Simulation summary

At the r2SCANh level, RbFeMo₂O₈ (rubidium iron molybdate) (P3̄m1, #164) shows a volume of 17.4 Å³/atom.
At the r2SCAN0 level, CuCrO2 (R-3m) shows a theoretical band gap of 4.40 eV. Measurements on it find a band gap of 3.2 eV.